V2MoAl (Immm) / DFT (LDA) / density of states within about 0.4 eV of the Fermi level: 1.092 states/eV per atom
CdPbGe2P4 (I-4) / DFT-PBEsol / density of states within about 0.4 eV of the Fermi level: 0.204 states/eV per atom / highest zone-centre vibration of the computed cell: 369.9 cm⁻¹
Ru4Hf3Si (Im-3m) / DFT-PBEsol / density of states within about 0.4 eV of the Fermi level: 0.173 states/eV per atom / shear modulus (Hill average): 114.2 GPa / Young's modulus (Hill average): 293.7 GPa / highest zone-centre vibration of the computed cell: 236.0 cm⁻¹ / energy of mixing from RuSi and RuHf in the Pm-3m structure: -3.708 meV/atom / Poisson's ratio (Hill average): 0.286
Cu2In (C2/c) / DFT-PBEsol / density of states within about 0.4 eV of the Fermi level: 0.281 states/eV per atom / highest zone-centre vibration of the computed cell: 213.5 cm⁻¹
Ti4Co7Ni (P2/m), at p = 20 GPa / OFR2 / density of states within about 0.4 eV of the Fermi level: 1.229 states/eV per atom
In7SnPb (P312) / HSE12s+SOC / density of states within about 0.4 eV of the Fermi level: 0.425 states/eV per atom / energy of mixing from In7Sn2 and In7Pb2 in the P-31m structure: 2.135 meV/atom
Fe2AlGaGe2 (P4mm) / DFT-HSE06 / density of states within about 0.4 eV of the Fermi level: 0.307 states/eV per atom / energy of mixing from FeAlGe and FeGaGe in the P4/nmm structure: -3.097 meV/atom
Y6SnGeC2 (Fm-3m) / DFT-HSE06 / density of states within about 0.4 eV of the Fermi level: 0.372 states/eV per atom / shear modulus (Hill average): 69.55 GPa / Young's modulus (Hill average): 165.1 GPa / highest zone-centre vibration of the computed cell: 504.7 cm⁻¹ / energy of mixing from Y3SnC and Y3GeC in the Pm-3m structure: 3.627 meV/atom / Poisson's ratio (Hill average): 0.187
Ti7MnGe4 (C2/m), (001) in-plane biaxial strain of -0.8% / OFR2 / density of states within about 0.4 eV of the Fermi level: 0.705 states/eV per atom
NiPdSi4 (P4/mmm) / OFR2 / density of states within about 0.4 eV of the Fermi level: 0.296 states/eV per atom
Ni3Sb (I4/mmm) / HISS (remark: doubtful: it relaxed to a cell whose proportions differ from the given one's by over 8%) / density of states within about 0.4 eV of the Fermi level: 0.397 states/eV per atom
FeB-type hafnium monosilicide / WC / density of states within about 0.4 eV of the Fermi level: 0.267 states/eV per atom
Zr4AgGa (I422) / r2SCAN+SOC / density of states within about 0.4 eV of the Fermi level: 1.081 states/eV per atom
Re2STe3 (P-3m1) / optPBE-vdW / density of states within about 0.4 eV of the Fermi level: 0.892 states/eV per atom
Ru2PdAl2 (Fmm2) / AM05 / density of states within about 0.4 eV of the Fermi level: 0.960 states/eV per atom
Pt2ZnAl (P4/mmm) / r2SCAN+SOC / density of states within about 0.4 eV of the Fermi level: 0.225 states/eV per atom
HfTa5N6 (P-6m2) / optB86b-vdW / density of states within about 0.4 eV of the Fermi level: 0.211 states/eV per atom
Ag2Au2Sn (Cm) / WC / density of states within about 0.4 eV of the Fermi level: 0.294 states/eV per atom
VMoS3Se (P1) / r2SCAN+D3(BJ)-ATM+SOC / density of states within about 0.4 eV of the Fermi level: 0.524 states/eV per atom
Ti2NbC2Si (P-6m2) / DFT (LDA) / density of states within about 0.4 eV of the Fermi level: 0.369 states/eV per atom
CaNiIn2 (Cmcm) / optB88-vdW / density of states within about 0.4 eV of the Fermi level: 0.481 states/eV per atom
Os3RuSe8 (R-3) / DFT (LDA) / density of states within about 0.4 eV of the Fermi level: 0.441 states/eV per atom
CaNi4O8 (R-3m), (0001) in-plane biaxial strain of +1.5% / DFT (LDA) / density of states within about 0.4 eV of the Fermi level: 0.535 states/eV per atom / spin polarisation near the Fermi level: 19.92 % / largest spin moment on one atom: 1.374 μB
RuCd2 (I4/mcm), on the lattice of RuSn2 / HISS / density of states within about 0.4 eV of the Fermi level: 0.415 states/eV per atom / highest zone-centre vibration of the computed cell: 257.1 cm⁻¹